Q: What does r2SCAN on HSE06 geometries give for the C–La complex (C_O–La_Al) in corundum (Al2O3) (charge state +1, total spin 1/2, approximate point group C1) (remark: this charge is never the stable one)?
A: The integrated spin density summed over all Al sites is 0.10 electrons, the integrated spin density summed over all C sites is 0.59 electrons, the integrated spin density summed over all La sites is 0.01 electrons and the integrated spin density summed over all O sites is 0.29 electrons.

Q: What does PBEsol on HSE06 geometries give for the O–Ti complex (O_N–Ti_Al) in w-AlN (q = 0, S = 1, approx. Cs point group)?
A: The integrated spin density summed over all Al sites is 0.22 electrons, the integrated spin density summed over all N sites is 0.20 electrons, the integrated spin density summed over all O sites is 0.09 electrons and the integrated spin density summed over all Ti sites is 1.49 electrons.

Q: What does PBEsol on HSE06 geometries give for the Al–Be complex (Al_Si–Be_Si) in 4H-SiC [P63mc] (4H polytype, Si(h) and Si(k) sites, q = 0, S = 1/2, symmetry ~Cs) (remark: the ground state is unsure; a mean over unlike nuclei or directions; may be spin-contaminated)?
A: The integrated spin density summed over all Al sites is 0.00 electrons, the integrated spin density summed over all Be sites is 0.05 electrons, the integrated spin density summed over all C sites is 0.87 electrons and the integrated spin density summed over all Si sites is 0.08 electrons.

Q: What does r2SCAN on HSE06 geometries give for Al on B's site next to B on N's site in h-BN [P63/mmc] (at the measured lattice, charge +3, spin 1/2, about Cs symmetry)?
A: The integrated spin density summed over all Al sites is 0.11 electrons, the integrated spin density summed over all B sites is 0.68 electrons and the integrated spin density summed over all N sites is 0.21 electrons.

Q: What does r2SCAN on HSE06 geometries give for the Al–H complex (Al_Hf–H_i) in o-HfO2 [Pca21] (charge state -1, total spin 1/2, approximate point group C1) (remark: this charge is never the stable one; the electron may be partly the host's own)?
A: The integrated spin density summed over all Al sites is 0.00 electrons, the integrated spin density summed over all H sites is 0.01 electrons, the integrated spin density summed over all Hf sites is 0.63 electrons and the integrated spin density summed over all O sites is 0.36 electrons.

Q: What does HSE06 give for the Al–Hf complex (Al_Y–Hf_Y) in cubic Y2O3 (q = 0, S = 1/2, 6-fold and 6-fold coordinated Y sites with mean O–Y distances of 2.28 and 2.28 Å, approximate C1 symmetry)?
A: The integrated spin density summed over all Al sites is 0.00 electrons, the integrated spin density summed over all Hf sites is 0.00 electrons, the integrated spin density summed over all O sites is 0.38 electrons and the integrated spin density summed over all Y sites is 0.62 electrons.

Task: estimate the r2SCAN on HSE06 geometries result for the Al–vacancy complex (Al_La–V_O) in hexagonal La2O3 [P-3m1] (defect charge -1, S = 1/2, O position (4 × La, d_avg = 2.39 Å), ~Cs point symmetry).
Answer: integrated spin density summed over all Al sites 0.00 electrons, integrated spin density summed over all La sites 0.64 electrons and integrated spin density summed over all O sites 0.37 electrons

Q: What does HSE06 give for the Al–W complex (Al_Hf–W_Hf) in HfZrO4 [Pc] (polar orthorhombic structure, Hf and Zr in alternate (001) atomic planes, charge -1, spin quantum number 1, close to C1 point symmetry)?
A: The integrated spin density summed over all Al sites is 0.00 electrons, the integrated spin density summed over all Hf sites is 0.02 electrons, the integrated spin density summed over all O sites is 0.41 electrons, the integrated spin density summed over all W sites is 1.51 electrons and the integrated spin density summed over all Zr sites is 0.06 electrons.

Task: estimate the HSE06 result for the Al–F complex (Al_Ti–F_O) in anatase TiO2 (charge state +1, total spin 1/2, approximate point group C1) (remark: a lower, rearranged state exists).
Answer: integrated spin density summed over all Al sites -0.01 electrons, integrated spin density summed over all F sites 0.01 electrons, integrated spin density summed over all O sites 1.04 electrons and integrated spin density summed over all Ti sites -0.04 electrons